DFT results

At the HSE level, S on C's site next to vanadium (V, which isn't a vacancy) on Si's site in 4H-SiC (P63mc) (4H polytype, charge +1, spin 1, on the quasi-cubic site of C and the quasi-cubic site of Si, about C3v symmetry, nucleus: C with 4 Si at 1.87 to 1.89 Å, 4.05 Å from the atom with the most spin, mean of 6 alike) shows an isotropic ¹³C hyperfine coupling a of 2.89 MHz, an axial ¹³C hyperfine coupling b (A∥ = a + 2b) of 0.49 MHz, a net spin on the atom (in its Voronoi cell) of 0.006 electrons, a net s spin on the atom (in its PAW sphere) of 0.001 electrons and a net p spin on the atom (in its PAW sphere) of 0.003 electrons.
At the r2SCAN on HSE06 geometries level, Fe on C's site in C (Fd-3m) (charge +1, spin 1/2, about D2d symmetry, nucleus: C with 4 C at 1.51 to 1.55 Å, 2.56 Å from the atom with the most spin, mean of 8 alike) (remark: in a test radical the isotropic part was over 25% off the all-electron value) shows an isotropic ¹³C hyperfine coupling a of 4.40 MHz and an axial ¹³C hyperfine coupling b (A∥ = a + 2b) of 1.37 MHz.